Pd3InSn2 (P-6m2) | r2SCAN-L | calculated band gap 0.0 eV
cubic KBaAs (F4̄3m), lattice parameters set to KBaSb values | CAM-B3LYP | calculated band gap 3.5 eV